We ran DFT-r2SCAN on Ti$_5$Ge$_2$Bi (space group I4/mcm, #140) and found that its states at Fermi level with spin-orbit coupling is 0.96 per eV per atom.

When La2Ir3Al (space group R-3m) is calculated with DFT-r2SCAN, the states at Fermi level with spin-orbit coupling is 0.34 per eV per atom and the cohesive energy with spin-orbit coupling is 5.92 eV/atom.

When SrCa4Au2 (space group P21/m) is calculated with DFT-r2SCAN, the states at Fermi level with spin-orbit coupling is 0.79 per eV per atom.

We ran DFT-r2SCAN on MgAgAu$_2$ (space group Fm-3m, #225) and found that its states at Fermi level with spin-orbit coupling is 0.27 per eV per atom.

When Rh$_4$PtZn$_2$Ga (space group P4/mmm, #123) is calculated with DFT-r2SCAN, the states at Fermi level with spin-orbit coupling is 0.89 per eV per atom.

We ran DFT-r2SCAN on ScHfZr$_4$Ge$_4$ (space group P4/m, #83) and found that its states at Fermi level with spin-orbit coupling is 0.64 per eV per atom.

When Ba$_2$NiRhBi$_4$ (space group Amm2, #38) is calculated with r2SCAN+rVV10, the states at Fermi level with spin-orbit coupling is 0.43 per eV per atom.

When Ca$_2$NiPdSn$_4$ (space group Amm2, #38) is calculated with DFT-r2SCAN, the states at Fermi level with spin-orbit coupling is 0.33 per eV per atom.